DFT results

r2SCAN+rVV10 gives InGa4P4As (R3m, no. 160) an energy of formation of -0.44 eV/atom.
HSE03 predicts that the (100) surface of Rh3Cu (I4/mmm) (5.6 Å film) (remark: doubtful) has a density of states within about 0.2 eV of the Fermi level of 0.932 states/eV per atom.
HISS+SOC gives the (010) surface of ScPtGa (Pnma) (4.3 Å film) a calculated band gap of 0.00 eV.
DFT (LDA) gives ordered Hf0.5Ti1.5Mn (P4/mmm, no. 123) a density of states within about 0.4 eV of the Fermi level of 1.267 states/eV per atom.
vdW-DF2 predicts that Mn4BrClI10 (Imm2, no. 44) (remark: doubtful: it includes the strain energy of another functional's geometry) has an energy of mixing from Mn2ClI5 and Mn2BrI5 in the Amm2 structure of -0.206 meV/atom.
DFT-r2SCAN gives the (100) facet of paramontroseite VO2 (Pnma, no. 62) (13.9-Å-thick slab) a net moment of 0.33 μB/atom.
DFT-HSE06 predicts that CaY2Se4 (P2/m, no. 10) has a calculated widest gap near the Fermi level of 1.995 eV and a calculated gap between filled and empty levels of 1.995 eV.
DFT (LDA) predicts that Mg2Hg2PbGe3As8 (C2, no. 5) (remark: doubtful: it includes the strain energy of another functional's geometry) has an energy of formation of -0.09 eV/atom.
SCAN+rVV10 gives the (0001) facet of CrRh2 (P63/mmc, no. 194) (12.7-Å-thick slab) a work function of 4.62 eV.
DFT-r2SCAN predicts that the (0001) facet of TaRh3 (P63/mmc, no. 194) (8.8-Å-thick slab) has a work function of 4.93 eV.
DFT-r2SCAN predicts that the (110) facet of CaPtAl4 (Cmcm, no. 63) (12.1-Å-thick slab) has a density of states within about 0.2 eV of the Fermi level of 0.335 states/eV per atom.
DD-RSH-CAM+SOC gives V_S^{0} in SnS (P21/m, no. 11) (32-site supercell) a calculated widest gap near the Fermi level of 0.636 eV and a calculated gap between filled and empty levels of 0.636 eV. In experiments on undoped SnS (orthorhombic, Pnma), the band gap is 1.1 eV (approximate).
DFT-HSE06 predicts that NbW (P4/nmm, no. 129) has a calculated band gap of 0.00 eV.
DFT-HSE06 gives ZrNb3O6 (R-3) a calculated widest gap near the Fermi level of 1.956 eV and a calculated gap between filled and empty levels of 1.956 eV.
DFT-r2SCAN predicts that the (110) facet of WCo2Al (P4/mmm, no. 123) (9.6-Å-thick slab) has a mean distance to the nearest neighbour of 2.449 Å, a distance between the film's outermost nuclei of 8.070 Å and a shortest distance between two atoms of 2.383 Å.
r2SCAN+D3(BJ) predicts that P_S (site 1 of 2) in Pt2SSe2Te (Cm, no. 8) (1 of 6 replaced) has a lattice constant a of 12.13 Å, a lattice constant b of 3.772 Å, a lattice constant c of 12.46 Å, a mean distance from the doped site to its 3 nearest neighbours of 2.441 Å and a change in volume per atom of -1.715 %.
DFT-r2SCAN predicts that the (110) facet of Nb4W3Mo4 (C2/m, no. 12) (8.9-Å-thick slab) has a density of states within about 0.2 eV of the Fermi level of 0.723 states/eV per atom.
PET-OMat-S (machine-learned potential) gives Y3Mn4Sn4 (Immm) a shear modulus (Hill average) of 33.63 GPa, a Young's modulus (Hill average) of 85.58 GPa, a highest zone-centre vibration of the computed cell of 220.0 cm⁻¹, a Poisson's ratio (Hill average) of 0.272, a longitudinal speed of sound in a polycrystal of 4.038 km/s and a transverse speed of sound in a polycrystal of 2.258 km/s.
r2SCAN+rVV10 gives the (11-20) facet of IrCo4Ag3 (P3m1, no. 156) (6.7-Å-thick slab) a density of states within about 0.2 eV of the Fermi level of 0.574 states/eV per atom, a spin polarisation near the Fermi level of -46.14 % and a largest spin moment on one atom of 2.204 μB.
rVV10 gives an atomically thin sheet of orthorhombic CuGeO3 (1-layer slab) (remark: not the ground state) an ionization energy of 6.36 eV.
MEAM (force field) gives the (001) facet of D011 NiAl3 (9.6-Å-thick slab) a surface energy of 0.87 J/m2.
DFT-PBEsol predicts that In3Ga3As2Sb4 (Cm, no. 8) has an energy of formation of -0.12 eV/atom.
DFT-r2SCAN gives the (11-20) surface of SrPtZn (P-6m2) (8.6 Å film) (remark: doubtful) a density of states within about 0.2 eV of the Fermi level of 0.423 states/eV per atom.
r2SCAN+D3(BJ) predicts that ordered Al0.75In0.25Se (Cm, no. 8) has a hole mass (harmonic mean over directions) of 0.433 m_e and an energy of mixing from InSe and AlSe in the P63/mmc structure of 3.422 meV/atom.
AM05 gives the (110) facet of ZrTa3Ga2 (Fmm2, no. 42) (8.9-Å-thick slab) (remark: doubtful: it includes the strain energy of another functional's geometry) a surface energy of 2.45 J/m2.
HISS+SOC predicts that the (010) facet of TaNiP (Pnma, no. 62) (5.3-Å-thick slab) has a calculated band gap of 0.00 eV.
DFT-HSE06 predicts that TiPt2Cu (P4/mmm, no. 123) (remark: doubtful: it includes the strain energy of another functional's geometry) has an energy of formation of -0.84 eV/atom.
DFT (LDA) predicts that a neutral Cu-on-Sn antisite (site 1 of 2) in Ag2Cu3NiSn2 (Pmm2) (32-atom cell) has a density of states within about 0.4 eV of the Fermi level of 0.389 states/eV per atom.
DFT-HSE06 gives V_Mn^{0} (site 2 of 2) in MgMn2P2O8F2 (P-1, no. 2) (30-site supercell) a calculated widest gap near the Fermi level of 0.992 eV, a calculated gap between filled and empty levels of 0.140 eV, a net spin moment of the cell of 3 μB and a largest spin moment on one atom of 3.455 μB.
DFT-PBEsol gives the (001) surface of wolframite InTaO4 (P2/c) (5.2 Å film) an electron affinity of 4.15 eV.
DFT-r2SCAN gives TaTiSi3C5 (Cm, no. 8) an energy of formation of -0.16 eV/atom.
DFT-r2SCAN gives CoNi7 (Fm-3m, no. 225) (remark: doubtful: it includes the strain energy of another functional's geometry) an energy of formation of 0.00 eV/atom.